| Compound | Symmetry | System | Theory | Remark | Result | experiment |
|---|---|---|---|---|---|---|
| TaPtAs2Br2 | No. 6 | - | optB88-vdW | - | calculated bandgap 0.00 eV | - |
| RhAl5 | No. 38 | V_{Rh}×, 36-atom supercell | DFT (PBEsol) | - | average displacement of first-nearest-neighbor atoms away from the defect site -0.013 Å; maximum host-atom displacement 0.206 Å | - |
| InS | No. 160 | - | PBE+D3(BJ) | - | lattice parameter along the a axis 3.885 Å; lattice parameter c 24.09 Å; theoretical density 4.649 g/cm3; mean NN distance 2.535 Å; mean interlayer distance 8.028 Å | InS (Pnnm): density 5.18 g/cm³ |
| LaScTa2O8 | No. 1 | N_{O} (site 3 of 8), 1 of 16 replaced | DFT (PBEsol) | - | ΔE_sub 5.15 eV | - |
| Nb6AlSiC4 | No. 187 | V_{Nb}× (site 1 of 3), 48-atom supercell | DFT (PBE) | - | average displacement of first-nearest-neighbor atoms away from the defect site 0.003 Å; maximum host-atom displacement 0.104 Å | - |
| Zn5S4Se | Imm2 | (100) surface, 5.7 Å film | DFT (PBEsol) | - | specific surface energy 0.54 J m-2 | - |
| Ge2SSe | No. 11 | two-dimensional (2D) nanosheet, layer number N = 1 | rev-vdW-DF2 | - | mean NN distance 2.467 Å; separation of the outermost nuclei along the surface normal 2.501 Å; lattice parameter along the a axis 3.838 Å; b 4.263 Å | - |
| B6PN5 | - | two-dimensional (2D) nanosheet | MACE-MPA-0+D3(BJ) (machine-learned potential) | doubtful: the cell and its end members may not have kept one structure | mixing energy relative to isostructural BN and BP sheets 290.2 meV per atom | - |
| Si3C | No. 115 | As_{Si} (next to 2 C), 1-in-24 doping, with +1.2% equibiaxial strain parallel to (001) | DFT (PBEsol) | - | electronic DOS in a window of about ±0.4 eV centered on the Fermi energy 0.143 states/eV per atom | - |
| Pd2Pt2SiGe3 | No. 107 | - | DFT (LDA) | doubtful: it includes the strain energy of another functional's geometry | heat of formation -0.46 eV/atom | - |
| theta-Al2O3 | - | (0 0 1) face, d_slab = 11.0 Å | DFT (LDA) | doubtful: it includes the strain energy of another functional's geometry | specific surface energy 1.84 J m-2 | Al2O3 (phase not stated): mean surface energy 0.905 J/m² (face) |
| Cd2SSe | No. 123 | - | DFT (PBEsol) | - | volume per atom 21.1 A^3/atom | - |